Simulation summary

r²SCAN with the gap of HSE06, with independent particles predicts that Zr2O3S (space group P4/nmm, tetragonal) (gap: HSE06) has a thickness needed to block 193 nm light to OD 3 of 59 nm, a film n at 193 nm of 2.67 and a k_film(193 nm) of 1.73.
DFT (r2SCAN) gives CoSi3 (space group P-3m1, trigonal) a TDDFT reflectance at 58.4 nm of 15.6 %, a TDDFT reflectance at 30.4 nm of 0.36 %, an attenuation length at a wavelength of 58.4 nm from time-dependent DFT of 20.7 nm and an attenuation length at a wavelength of 30.4 nm from time-dependent DFT of 56.9 nm.
r²SCAN+U predicts that MnTi2O5 (space group Cmcm, orthorhombic) has a largest site-resolved magnetic moment of 4.07 Bohr magnetons, a saturation magnetization of 0.00 T and an E(lowest non-FM order) − E(FM) of -12 meV per magnetic atom.
DFT (r2SCAN) gives KZnAlS3 (space group Cc, monoclinic) a theoretical density of 2.64 g/cm^3, a ΔE vs. competing phases of 80 meV per atom and a cohesion energy of 3.73 eV atom⁻¹.
r²SCAN+rVV10 gives ZnIn2P4 (space group I-42d) a theoretical density of 4.30 g/cm^3 and a cohesion energy of 3.26 eV atom⁻¹.
DFT (r2SCAN) predicts that defect chalcopyrite cadmium gallium telluride has a r2SCAN electronic dielectric constant of 8.70.
r²SCAN+rVV10 gives patrónite (vanadium tetrasulfide) an E_form of -0.7 eV atom⁻¹.
r²SCAN+rVV10 predicts that Hg3Au2Te4 (space group I-42m) has an average volume per atom of 34 Å³ per atom.
r²SCAN with the gap of HSE06, with independent particles gives Ba6Ga2N6H3F (space group P-1, triclinic) (gap: HSE06, wavelength: 193, period: 100, width: 30, height: 150) a film n at 193 nm of 2.20 and a k_film(193 nm) of 1.07.
r²SCAN, of the electrons alone, at long wavelengths gives LaGaN2 (space group P212121, orthorhombic) a birefringence Δn of 0.172 and a n of 2.753.
DFT (r2SCAN) gives Lu3InO6 (space group R-3) a net magnetic moment μ of 0.0 μB per atom.
DFT (r2SCAN) gives TlPbTiTaS6 (space group P21/m) an average volume per atom of 23 Å³ per atom.